| formula | symmetry | case | theory | result |
|---|---|---|---|---|
| Y2Sc3In3N8 | P-4m2 | O substituting for N (next to 2 In, 2 Sc and 2 Y), 1 in 16 | r2SCAN | length of lattice vector a 4.670 Å; cell length c 9.368 Å; average distance from the dopant site to its 6 nearest neighbors 2.386 Å; change in average atomic volume 0.284 % |
| trigonal Rh7Ni2 | P-31m, no. 162 | - | r2SCAN | length of lattice vector a 4.601 Å; cell length c 6.484 Å |
| orthorhombic La2AlSi | Amm2, no. 38 | - | r2SCAN | length of lattice vector a 4.137 Å; lattice parameter b 4.607 Å; cell length c 11.61 Å; ρ 4.997 g cm⁻³; mean nearest-neighbour distance 2.897 Å; minimum atomic pair distance r_min 2.574 Å |
| tetragonal Y4Sc3 | I4/mmm, no. 139 | - | PBEsol | length of lattice vector a 3.419 Å; cell length c 33.11 Å; ρ 4.209 g cm⁻³; mean nearest-neighbour distance 3.312 Å; minimum atomic pair distance r_min 3.199 Å |